DFT results

initially bare Al(111), after adsorbing 4.8 I per nm², reaction I(g) → I(surface), 0.83 nm² cell by r2SCAN+rVV10 (remark: this method missed its lab check) → average reaction energy from zero to this coverage -2.51 eV
pristine Mo(110), C atom (in C8H24N4Ta; bonded to 3 H and N; one of 8 alike) of reacted Ta(NMe2)5 (split into C8H24N4Ta (on Mo) and C2H6N (on Mo)), areal coverage of 0.89 per square nanometer by PBEsol ΔSCF on r2SCAN+rVV10 geometries (remark: not checked against measurements; other products may be lower; the hole is probably overscreened in this small cell; a charge-transfer final state, so the main line may lie higher) → C 1s photoemission binding-energy shift ΔEb from the C site bonded to 3 H and N in the gas-phase PDMAT precursor, corrected by adding the surface's pre-adsorption work function -0.11 eV
the aqueous cleavage of the Si-Br bond of SiH(SiH3)2-Br (a cluster model of silicon after a halogen's etch) by water, 3 further explicit waters, in pure water, an alternative to the lowest path found, direct path with no adduct by ωB97M-V/C-PCM//B3LYP-D4 (remark: this method missed its lab check; rough, as a constrained structure stands in for a saddle) → ΔG‡ at 25 °C (maximum rise in G from the reactants or any prior minimum) 32.4 kJ mol⁻¹
β-Si3N4 (P63/m), gold dopant on a silicon site (AuSi) by r2SCAN with HSE06 band edges (remark: spin-orbit coupling matters here, and is left out; less sure for a partly filled d or f shell; the host's gap may be too narrow) → ε(+/0) − Ev 0.71 eV, Ec − ε(+/0) 5.06 eV, ε(0/−) − Ev 1.55 eV, Ec − ε(0/−) 4.21 eV, ε(−/2−) − Ev 2.60 eV, Ec − ε(−/2−) 3.16 eV
CH3CCHCCH2 adsorbed on Si-terminated NiSi2(111) by optB88-vdW//rev-vdW-DF2 (remark: the same calculation in rev-vdW-DF2 missed its lab check) → ΔEf [CH4(g)/H2(g) reference] 4.54 eV
gaseous GaH(OMe), name: hydrido(methoxo)gallium by CCSD(T)//ωB97X-D3(BJ) (remark: not checked against measurements) → IP_vert 8.05 eV, IP_ad 7.06 eV, electron affinity (vertical) 1.09 eV, adiabatic electron affinity (EA_a) 1.53 eV, negative-ion vertical detachment energy 1.94 eV
the reaction WO(C2H4)F3* → WOF3* + C2H4* on W(110) by r2SCAN+rVV10//rev-vdW-DF2 (remark: the same calculation in rev-vdW-DF2 missed its lab check) → transition-state energy relative to the adsorbed reactant 0.40 eV
bare Cu(111) surface, tetrakis(dimethylamido)hafnium adsorbed on a full inhibitor layer of ethanol (bound by EtOH → C2H5O* + ½ H2; 4.7 per nm²), less one molecule per cell,, surface cell area 1.48 nm² by r2SCAN+rVV10 (remark: not checked against measurements; the inhibitors move aside, over an unknown barrier) → ΔE_ads for the molecularly adsorbed state (negative = stable) -0.99 eV
the aqueous cleavage of the Ge-O bond of Ge(OH)F2-OGe(OH)3 (a cluster model of GeO2) by HCl, 3 further explicit waters, etchant at 1 mol/L, its parts already together, an alternative to the lowest path found, associative path by PBE0-D3(BJ)/SMD//B3LYP-D4 (remark: this method missed its lab check) → ΔG‡ at 25 °C (maximum rise in G from the reactants or any prior minimum) 31.1 kJ mol⁻¹
formation of Hacac* and Ru(acac)* from Ru(acac)2* and H* on Ru(10-15), Hacac: acetylacetone (enol), acac: acetylacetonate by r2SCAN+rVV10//rev-vdW-DF2 (remark: this method puts whole depositions too far uphill) → reaction energy relative to isolated adsorbed species, without coadsorbate interactions 0.07 eV
In/1H-WSe2 free-standing monolayer with a four-Se vacancy cluster made of two adjacent empty columns (one In atom) by r2SCAN+rVV10 (remark: this method missed its lab check) → binding energy at the most stable site, relative to the free atom (positive = bound) 2.56 eV, energy change on moving one In atom from the bulk to its most stable site 0.08 eV, ΔE at the most stable site, relative to an adatom on the defect-free sheet -1.74 eV
rutile GeO2 (P42/mnm), S on O's site, neutral, 1e20 defects/cm³, averaged over directions by r2SCAN + T-matrix and Boltzmann transport (remark: this method missed its lab check) → relative lowering of the 300 K lattice thermal conductivity 22 %, Δ(1/κ) at 300 K 5.2 m K/kW